DFT results

According to HSE, H-decorated P_Si near the (001) Si–SiO2 interface (2.7 Å into the Si from interface 1) (remark: one site in one model; a metastable level; includes a wider rearrangement of the stack; its depth differs with its charge; this method missed its lab check) has a +2/+1 trap level above the silicon valence band edge of 0.35 eV.